First-principles data

Compound  Space group  Method  Remark  Enthalpy of mixing ΔH_mix from the C2/m end members Na2ZrSe3 and Li2ZrSe3 [meV per atom]
Na3LiZr2Se6  C2/m  LAK  doubtful: it includes the strain energy of another functional's geometry  3.486